DFT results

phonons alone in PBEsol, at 300 K predicts that hexagonal ScHfZr2 (P-6m2) has an electron λ_mfp(300 K) of 3.7 nm. r2SCAN+rVV10 gives orthorhombic K2TiS3 (Cmcm) a calculated Kane parameter E_p for the transition across the lowest direct bandgap of 0.61 eV and a calculated optical absorption edge minus bandgap of 0.03 eV. r2SCAN+D4 predicts that monoclinic LiAuI4 (P21/c) has a net magnetization of 0.00 μB per atom. DFT (r2SCAN) gives monoclinic NbAs2 (C2/m) a ρ of 7.38 g/cm3, an energy above the lowest-energy combination of other phases of -80 meV per atom, a cohesion energy of 4.67 eV/atom and a density of states at the Fermi level of 0.07 per eV per atom. Experiment gives it a density of 7.41 g/cm³ (monoclinic).